According to r²SCAN+rVV10, polar o-phase HfO₂ (Pca21, No. 29) with S at an anion-site fraction of 3.12% (tetragonal-phase-mediated homogeneous ferroelectric switching, Hf₃₂O₆₂S₂ supercell, zero external stress) (remark: this method missed its lab check; the tetragonal structure is distorted; real films switch at far lower fields) has an intrinsic coercive field from max. dE/dP along the path, forward switching of 19.8 MV/cm and an intrinsic E_c from the steepest slope of the path (backward) of 21.8 MV/cm.

At the r²SCAN level, polar orthorhombic (Pca21) ZrO2 with Se on 3.12% of the anion sites (stress-free, Zr32O62Se2 cell, uniform polarization reversal with oxygen crossing the cation planes, through Pbcm) (remark: the same calculation in r2SCAN+rVV10 missed its lab check; real films switch at far lower fields) shows an intrinsic coercive field from max. dE/dP along the path, forward switching of 10.3 MV/cm and an intrinsic E_c from the steepest slope of the path (backward) of 10.3 MV/cm.